Calculated properties

compound & symmetry & theory & calculated band gap [eV] \\
\hline
O6 Si2 Zr1 & C2, no. 5 & PBE0 & 7.7 \\